Calculations on Cl_C at the Si-core 90° Shockley partial in the basal plane of silicon carbide (P63mc) (4H polytype, Burgers vector 1/3⟨1-100⟩, line along ⟨11-20⟩, glide plane (0001), core structure: glide set, with the single-period reconstruction, one defect per 12.3 Å of line) with dielectric-dependent r2SCAN hybrid on r2SCAN geometries (remark: the same calculation in r2SCAN missed its lab check in Si; an electronic state is unsure) yield a binding energy to the dislocation (positive if they attract, Fermi level at mid-gap, charge +1 at the core and +3 in the bulk) of 1.85 eV.